Simulation summary

β-molybdic anhydride by r2SCAN meta-GGA => Δa/a (%) per 1% ΔV/V 0.29, percent change in lattice parameter b per 1% change in volume 0.51, percent expansion of the c axis for 1% volume expansion 0.20
alpha-WB (I41/amd) by r2SCAN meta-GGA => Δa/a (%) per 1% ΔV/V 0.33, percent expansion of the c axis for 1% volume expansion 0.33
Mg3V2O8 (Cmce) by r2SCAN meta-GGA => Δa/a (%) per 1% ΔV/V 0.38, percent change in lattice parameter b per 1% change in volume 0.29, percent expansion of the c axis for 1% volume expansion 0.32
ZnCa$_4$O$_5$ (I4, no. 79) by r2SCAN meta-GGA => Δa/a (%) per 1% ΔV/V 0.29, percent expansion of the c axis for 1% volume expansion 0.43
Ta$_3$N$_5$ (tritantalum pentanitride) (Cmcm, no. 63) by r2SCAN meta-GGA => Δa/a (%) per 1% ΔV/V 0.27, percent change in lattice parameter b per 1% change in volume 0.33, percent expansion of the c axis for 1% volume expansion 0.39
Al$_9$Ni$_2$Ba (P6/mmm, no. 191) by r2SCAN meta-GGA => Δa/a (%) per 1% ΔV/V 0.33, percent expansion of the c axis for 1% volume expansion 0.34
beta-stannous sulfide by r2SCAN+rVV10 => Δa/a (%) per 1% ΔV/V 0.20, percent change in lattice parameter b per 1% change in volume 0.57, percent expansion of the c axis for 1% volume expansion 0.23
OsNdSi$_3$ (I4mm, no. 107) by r2SCAN meta-GGA => Δa/a (%) per 1% ΔV/V 0.37, percent expansion of the c axis for 1% volume expansion 0.27
Cr$_2$Ag$_2$SbS$_6$ (C2/m, no. 12) by r2SCAN meta-GGA => Δa/a (%) per 1% ΔV/V 0.30, percent change in lattice parameter b per 1% change in volume 0.39, percent expansion of the c axis for 1% volume expansion 0.81
GaSc$_3$O (Cmcm, no. 63) by r2SCAN meta-GGA => Δa/a (%) per 1% ΔV/V 0.34, percent change in lattice parameter b per 1% change in volume 0.40, percent expansion of the c axis for 1% volume expansion 0.26
Sc6WO12 (R-3) by r2SCAN meta-GGA => Δa/a (%) per 1% ΔV/V 0.35, percent expansion of the c axis for 1% volume expansion 0.30
SnNdLi (P6$_3$mc, no. 186) by r2SCAN meta-GGA => Δa/a (%) per 1% ΔV/V 0.31, percent expansion of the c axis for 1% volume expansion 0.38